DFT results

cubic GaNiCr4S8 (F-43m)
functional: DFT-PBEsol
density of states within about 0.4 eV of the Fermi level: 0.439 states/eV per atom
spin polarisation near the Fermi level: 58.18 %
shear modulus (Hill average): 20.22 GPa
Young's modulus (Hill average): 56.69 GPa
elastic constant C11: 139.1 GPa
elastic constant C12: 74.58 GPa

orthorhombic ordered NbSe0.5S0.5 (Fmm2)
functional: DFT (LDA)
density of states within about 0.4 eV of the Fermi level: 0.673 states/eV per atom